DFT results

Q: What does LDA+U give for a sheet of H2NiO2 [P-3m1] (1 layer)?
A: The magnetic moment is 0.4 μB/atom.

Q: What does WC give for cubic SiGeC<sub>4</sub>N<sub>8</sub> [No. 215]?
A: The volume is 22 Å³/atom.

Task: estimate the r²SCAN result for the (010) surface of InAlN2 [Cm] (8.3 Å film).
Answer: calculated band gap 1.4 eV
As measured, Al0.5In0.5N (alloy, wurtzite, P63mc) has an optical gap of 2.56 eV (film, sputtered on sapphire, degenerate n-type 10^20-10^21 cm-3, Burstein-Moss shifted).

Q: What does PW91 give for substitutional phosphorus on the carbon site (site 2 of 2) in 4H-carborundum (biaxial ε<sub>∥</sub> = -1% on (0001), doping level 1/16) (remark: doubtful: it includes the strain energy of another functional's geometry)?
A: The substitution energy is 3.3 eV.

Task: estimate the AM05 result for a (100)-oriented orthorhombic Mg<sub>5</sub>SSe<sub>3</sub>Te surface [No. 44] (film 8.6 angstroms in thickness).
Answer: electron affinity 3.1 eV

Task: estimate the r²SCAN result for a neutral B vacancy in YNi2B2C [I4/mmm] (30-atom cell).
Answer: density of states within about 0.4 eV of the Fermi level 0.295 states/eV per atom

Task: estimate the PBEsol+D3(BJ) result for a (100)-oriented monoclinic In<sub>2</sub>S<sub>2</sub>Se surface [No. 5] (film 4.9 angstroms in thickness).
Answer: ionization potential 6.0 eV

Task: estimate the r²SCAN result for tetragonal BaPtSi<sub>3</sub> [No. 107].
Answer: volume 20 Å³/atom

Task: estimate the LDA+SOC result for a (101)-oriented CuAu-type NaBi surface (film 8.5 angstroms in thickness).
Answer: work function 3.6 eV

Task: estimate the GGA-PBE result for neutral oxygen in an interstitial position in monoclinic W<sub>2</sub>MoS<sub>6</sub> [No. 8] (27-site supercell, all Δμ = 0 relative to the elemental phases) (remark: doubtful: it includes the strain energy of another functional's geometry).
Answer: formation energy 2.3 eV

Task: estimate the GGA-PBE result for the (110) surface of TiNiCu [I4mm] (6.6 Å film).
Answer: density of states within about 0.2 eV of the Fermi level 0.769 states/eV per atom

Task: estimate the RPBE result for the (100) surface of Al3As2Bi [I-4m2] (4.2 Å film) (remark: doubtful: it includes the strain energy of another functional's geometry).
Answer: surface energy 0.4 J/m2

Task: estimate the HSE result for a neutral phosphorus monovacancy (site 1 of 5) in monoclinic In<sub>2</sub>GaAl<sub>2</sub>P<sub>5</sub> [No. 8] (30-atom host supercell).
Answer: calculated gap between filled and empty levels 0.000 eV

Task: estimate the GGA-PBEsol result for neutral copper in an interstitial position in monoclinic InGa<sub>3</sub>Al<sub>2</sub>N<sub>6</sub> [No. 6] (24-atom host supercell).
Answer: calculated widest gap near the Fermi level 1.215 eV and calculated gap between filled and empty levels 0.000 eV

Task: estimate the revTPSS result for a neutral platinum monovacancy (site 2 of 3) in orthorhombic Sr<sub>4</sub>Pt<sub>3</sub>AuAs<sub>4</sub> [No. 25] (24-site supercell, all Δμ = 0 relative to the elemental phases) (remark: doubtful: it includes the strain energy of another functional's geometry).
Answer: formation energy 0.8 eV

Q: What does GGA-PBEsol give for Ta2NbWMo2 [Cmm2] (remark: without LO-TO splitting)?
A: The highest zone-center phonon is 234 cm-1.

Q: What does r²SCAN+D3(BJ) give for a sheet of SnO2 [P63mc] (2 layers) (remark: doubtful)?
A: The ionization potential is 8.7 eV.
Experimentally, SnO2 (P42/mnm) has an ionisation energy of 8.6 eV.

Task: estimate the PBEsol+D3(BJ) result for neutral lithium in an interstitial position in wurtzite zinc monosulfide [No. 186] (36-atom host supercell) (remark: doubtful).
Answer: net spin moment of the cell 0.000 μB and largest spin moment on one atom 0.000 μB

Q: What does GGA-PBEsol give for Ba2TiSnO6 [Fm-3m]?
A: The electron effective mass is 0.47 m_e.

Task: estimate the GGA-PBE result for In substituting for Sn in WSn3S8 [R-3m] (8.33% In).
Answer: lattice constant a 7.518 Å, lattice constant c 17.91 Å, mean distance from the doped site to its 6 nearest neighbours 2.681 Å and change in volume per atom 0.599 %

Task: estimate the GGA-PBEsol result for a (10-10)-oriented rhombohedral RhCo surface [No. 166] (film 6.1 angstroms in thickness).
Answer: work function 4.4 eV

Q: What does GGA-PBEsol give for trigonal Cu<sub>6</sub>Br<sub>2</sub>FI<sub>3</sub> [No. 157]?
A: The volume is 23 Å³/atom.

Q: What does GGA-PBEsol give for trigonal Au<sub>5</sub>CuSn<sub>6</sub> [No. 164]?
A: The bulk modulus is 91 GPa.

Q: What does GGA-PBEsol give for Zn5S4Se [R3m]?
A: The hole mass (harmonic mean over directions) is 0.384 m_e, the shear modulus (Hill average) is 32.96 GPa, the Young's modulus (Hill average) is 86.31 GPa, the elastic constant C11 is 122.3 GPa and the elastic constant C12 is 57.57 GPa.